Computed values

Within DD-PBE0 on HSE06 geometries, the H–Mg complex (H_i–Mg_B) in hexagonal BN (at the measured lattice, charge -1, spin 1/2, about Cs symmetry, nucleus: Mg with 4 N at 1.95 to 2.25 Å and 1 H at 2.07 Å, part of the defect, 2.36 Å from the atom with the most spin) (remark: this charge is never the stable one; the isotropic part lacks core polarization) is found to have a ²⁵Mg Fermi contact term a_iso of -56.9 MHz and an axial component b of the ²⁵Mg hyperfine tensor (A_∥ = A_iso + 2b) of -4.22 MHz.